crystal  symmetry  system  functional  result  measured
C40 VSi2  P6222  -  r²SCAN  lattice parameter a 4.532 Å; unit-cell edge length c 6.321 Å; crystal density 4.746 g/cc; average nearest-neighbor distance 2.472 Å; shortest V nearest-neighbour distance 2.489 Å; maximum distance from V to its first-shell neighbors 2.649 Å  a = 4.56, c = 6.36 Å (C40), density 4.71 g/cm³ (C40, calculated from X-ray cell)
Ag2RhCu  P4mm, No. 99  lattice fixed to that of Ir2RhCu  GGA-PBEsol  resistivity–mean free path product in the basal plane 7.100 10⁻¹⁶ Ω m²; ρλ along the c-axis 15.31 10⁻¹⁶ Ω m²  -
lithium hexafluoroarsenate(V)  Fm-3m, No. 225  lattice fixed to that of LiPF6  HSE  average nearest-neighbor distance 1.746 Å; average distance from the As site to its 6 nearest neighbors 1.718 Å  -
Sc2HfAlN  P4/mmm, No. 123  -  v2-sregTM  density of states within about 0.2 eV of the Fermi energy 0.504 states/eV per atom  -